First-principles data

La2Pd2Bi in P4/mbm
functional: r2SCAN+rVV10
mean Bader charge on lanthanum atoms: 1.46 e
mean Bader charge on palladium atoms: -1.06 e
mean Bader charge on bismuth atoms: -0.81 e

In4Rh4Ba3 in I-43m, no. 217
functional: r2SCAN meta-GGA
mean Bader charge on barium atoms: 1.18 e
mean Bader charge on rhodium atoms: -0.81 e
mean Bader charge on indium atoms: -0.07 e

In5RhZr in P4/mmm, no. 123
functional: r2SCAN meta-GGA
mean Bader charge on zirconium atoms: 1.20 e
mean Bader charge on rhodium atoms: -0.96 e
mean Bader charge on indium atoms: -0.05 e

FeRuSi2 in P4/mmm
functional: r2SCAN meta-GGA
mean Bader charge on iron atoms: -0.36 e
mean Bader charge on ruthenium atoms: -0.86 e
mean Bader charge on silicon atoms: 0.61 e